| Crystal | Space group | System | Theory | Remark | Result |
|---|---|---|---|---|---|
| Li2MgGeTe4 | I-4 | neutral Ge vacancy, 32-atom cell, from the pure elements | AM05 | doubtful: it includes the strain energy of another functional's geometry | defect formation energy 2.56 eV |
| Ga2AgRh2 | P4/mbm | neutral V_Ga defect, 30-atom cell, from the pure elements | DFT (PBEsol) | - | defect formation energy 2.77 eV |
| HgCdMgS3(010) slab | Imm2 | 10.3 Å film | DFT (PBEsol) | - | electron affinity 4.41 eV |
| Ti3TaC2 | R-3m | B substituting for C (next to 6 Ti), 1 in 8 | r2SCAN meta-GGA | - | density of states within about 0.4 eV of the Fermi level 0.648 states/eV per atom |
| Al6GaP4As3 | Imm2 | Si_P defect (site 2 of 2), 1 in 8 | r²SCAN-L | doubtful: it includes the strain energy of another functional's geometry | substitution energy 1.78 eV |
| Mg2ZnSi | - | (010) film, about 8 Å thick (on the ordered crystal's own axes) | DFT (PBEsol) | - | calculated band gap 0.00 eV |
| MgTaPt2 | - | (110) film, about 12 Å thick | r2SCAN meta-GGA | - | density of states within about 0.2 eV of the Fermi level 0.575 states/eV per atom |
| ordered ZnS0.6Te0.4 | R3m | Bi_S defect (site 3 of 3), 1 in 12 | r2SCAN meta-GGA | doubtful: the moment doesn't fit the electron count, so bands are partly filled on this k-mesh | net spin moment of the cell 0.556 μB; largest spin moment on one atom 0.108 μB |
| Al5Pt4Rh(110) slab | P4/m | 19.1 Å film | r²SCAN+SOC | doubtful: it includes the strain energy of another functional's geometry | surface energy 1.73 J/m² |
| ZnPdZrMg(110) slab | F-43m | 9.2 Å film | HISS | - | calculated band gap 0.00 eV |
| Be2LiNaP2(11-20) slab | P-3m1 | 7.3 Å film | DFT (PBEsol) | - | ionization potential 4.60 eV |
| Al3ZnTi2 | - | film with its surfaces parallel to the (100) planes, about 8 Å thick (on the ordered crystal's own axes) | WC | - | density of states within about 0.2 eV of the Fermi level 0.620 states/eV per atom |
| V2Mg2SrO8 | R3m | - | WC | doubtful: it includes the strain energy of another functional's geometry | energy of mixing from Sr3V2O8 and Mg3V2O8 in the R-3m structure 112.1 meV/atom |
| Pd8Pt4Ba | C2/m | neutral Pt_Pd defect (14-fold site), 26-atom cell | r2SCAN meta-GGA | - | density of states within about 0.4 eV of the Fermi level 1.146 states/eV per atom |
| Hf6CN2 | P-31m | (11-20) surface, 5.6 Å film | rev-vdW-DF2 | doubtful: it includes the strain energy of another functional's geometry | surface energy 2.73 J/m² |
| Hf2N (dihafnium nitride) | P-3m1 | (10-10) surface, 13.9 Å film | r2SCAN meta-GGA | - | surface energy 2.78 J/m² |
| PdCr3 | Pm-3n | - | r2SCAN meta-GGA | - | density of states within about 0.4 eV of the Fermi level 1.341 states/eV per atom |
| In3Pd4 | R-3 | Ag_In defect, 1 in 12 | DFT (PBEsol) | - | substitution energy 0.81 eV |
| MgBaH4 | Cmcm | Ga_Mg defect, 1 in 8 | DFT (PBEsol) | doubtful: this method may have relaxed the cell to another structure than the given one | substitution energy 1.92 eV |
| Pt2SnSSe5 | P3m1 | neutral V_Se defect (site 3 of 5), 36-atom cell | DFT-LDA | - | calculated gap between filled and empty levels 0.121 eV |
| PtIr2 | I4/mmm | Pd_Pt defect, 1 in 9 | r2SCAN meta-GGA | - | substitution energy 0.11 eV |
| MgAgBi | P4/nmm | (001) surface, 20.6 Å film | HSE06 hybrid DFT | - | work function 3.80 eV |
| PdFe2Ti3(110) slab | P4/mmm | 6.1 Å film | HSE06 hybrid DFT | - | density of states within about 0.2 eV of the Fermi level 0.628 states/eV per atom |
| Zn6Ag5Au | C2/m | - | HSE06 hybrid DFT | - | density of states within about 0.4 eV of the Fermi level 0.208 states/eV per atom |